DFT results

| crystal | space group | functional | remark | energy of mixing from LiTaO3 and KTaO3 in the R3c structure [meV/atom] |
|---|---|---|---|---|
| Ta2LiKO6 | R3 | LDA | doubtful: the cell and its end members may not have kept one structure | 62.57 |